{"compound": "Ga2Al2In3P2As5", "space_group": "Cm", "method": "hybrid DFT (HSE06)", "calculated bandgap [eV]": 1.45}
{"compound": "BaIrRh2In4", "space_group": "C2/m", "method": "hybrid DFT (HSE06)", "calculated bandgap [eV]": 0.00}
{"compound": "CaFePN", "space_group": "P4/nmm", "system": "(100) surface, 3.6 Å film", "method": "hybrid DFT (HSE06)", "calculated bandgap [eV]": 0.00}
{"compound": "Sn4Au4Cu3Ag (010) surface", "space_group": "C2/m", "system": "film thickness 19.6 Å", "method": "HISS", "calculated bandgap [eV]": 0.00}
{"compound": "Pt2Co2LaSi", "space_group": "Cmmm", "method": "DFT (r2SCAN)", "calculated bandgap [eV]": 0.00}
{"compound": "GaIn2Sr4 (10-11) surface", "space_group": "R-3m", "system": "film thickness 9.5 Å", "method": "HSEsol", "calculated bandgap [eV]": 0.00}
{"compound": "Ir5Sc4Y (110) surface", "space_group": "P4/mmm", "system": "film thickness 9.1 Å", "method": "hybrid DFT (HSE06)", "calculated bandgap [eV]": 0.00}
{"compound": "3R-NiAgO2", "method": "DFT (r2SCAN)", "calculated bandgap [eV]": 0.00}
{"compound": "Nb2CSSe", "space_group": "P3m1", "method": "DFT (LDA)", "calculated bandgap [eV]": 0.00}
{"compound": "Pt2Fe", "space_group": "P63/mmc", "method": "PBEsol+DMFT", "calculated bandgap [eV]": 0.00}
{"compound": "Ta8Sn", "space_group": "I4/mmm", "system": "(100) surface, 14.7 Å film", "method": "DFT (r2SCAN)", "calculated bandgap [eV]": 0.00}
{"compound": "NaCaP", "space_group": "F-43m", "system": "(110) surface, 19.0 Å film", "method": "sX-LDA", "calculated bandgap [eV]": 1.47}
{"compound": "Ir2MnHf (110) surface", "space_group": "Fm-3m", "system": "film thickness 8.9 Å", "method": "hybrid DFT (HSE06)", "calculated bandgap [eV]": 0.00}
{"compound": "MgCuAs", "space_group": "P63mc", "method": "BEEF-vdW", "calculated bandgap [eV]": 0.00}
{"compound": "InNi2CoSb (11-20) surface", "space_group": "P-6m2", "system": "film thickness 6.2 Å", "method": "hybrid DFT (HSE06)", "calculated bandgap [eV]": 0.00}
{"compound": "NbWPtAl3", "space_group": "R3m", "method": "hybrid DFT (HSE06)", "calculated bandgap [eV]": 0.00}
{"compound": "AlAgZr (100) surface", "space_group": "Cmcm", "system": "film thickness 9.3 Å", "method": "DFT (LDA)", "calculated bandgap [eV]": 0.00}
{"compound": "Br4ICl3", "space_group": "Imm2", "method": "rev-vdW-DF2", "calculated bandgap [eV]": 1.20}
{"compound": "PbCaBa (101) surface", "space_group": "P4/nmm", "system": "film thickness 4.4 Å", "method": "TASK", "calculated bandgap [eV]": 1.10}
{"compound": "Heusler AlCu2Ti (110) surface", "system": "film thickness 6.3 Å", "method": "DFT (r2SCAN)", "calculated bandgap [eV]": 0.00}
{"compound": "rock-salt TaC", "space_group": "Fm-3m", "method": "hybrid DFT (HSE06)", "calculated bandgap [eV]": 0.00}
{"compound": "Ba3SiCl2 (100) surface", "space_group": "Immm", "system": "film thickness 9.4 Å", "method": "HSEsol", "calculated bandgap [eV]": 0.31}
{"compound": "AuBa2N", "space_group": "R3m", "method": "hybrid DFT (HSE06)", "calculated bandgap [eV]": 1.46}
{"compound": "Fr2TlRhF6", "space_group": "Fm-3m", "system": "(110) surface, 9.8 Å film", "method": "TM", "calculated bandgap [eV]": 1.51}
{"compound": "Bi2CaO4 (001) surface", "space_group": "C2/m", "system": "film thickness 18.3 Å", "method": "DFT-PBEsol", "calculated bandgap [eV]": 1.90}
{"compound": "Rb2PBr5 (100) surface", "space_group": "I4mm", "system": "film thickness 7.7 Å", "method": "DFT-PBEsol", "calculated bandgap [eV]": 2.72}
{"compound": "PdK4As2", "space_group": "R-3m", "method": "hybrid DFT (HSE06)", "calculated bandgap [eV]": 0.00}
{"compound": "CaZrIr2", "space_group": "P4/mmm", "system": "(110) surface, 4.5 Å film", "method": "hybrid DFT (HSE06)", "calculated bandgap [eV]": 0.00}
{"compound": "Cu4Au (110) surface", "space_group": "I4/mmm", "system": "film thickness 5.8 Å", "method": "hybrid DFT (HSE06)", "calculated bandgap [eV]": 0.00}
{"compound": "Hg2CdSe2Te", "space_group": "Cmc21", "method": "SOGGA", "calculated bandgap [eV]": 0.00}
{"compound": "PtCo3Nb4Ge4", "space_group": "Pm", "method": "DFT (r2SCAN)", "calculated bandgap [eV]": 0.00}
{"compound": "ThNAt", "space_group": "P4/nmm", "system": "sheet, 3 layers", "method": "HSE06+D3(BJ)", "calculated bandgap [eV]": 3.59}